DFT results

PBEsol predicts that Zn3Ru2OsF18 in P3 has a net spin moment of 0.25 μB/atom.
HSEsol predicts that rhombohedral Sr2FeAuO6 in R-3 (remark: not the ground state) has a calculated band-gap energy of 1.30 eV.
r2SCAN predicts that the tetragonal Co4PdAl5(101) surface in P4/mmm (11.0 Å thick film) has a density of states within about 0.2 eV of the Fermi energy of 0.336 states/eV per atom and a largest atomic spin magnetic moment of 1.768 μB.
HSE06 gives Mg4Ag3Ge in R-3m a calculated band-gap energy of 0.00 eV.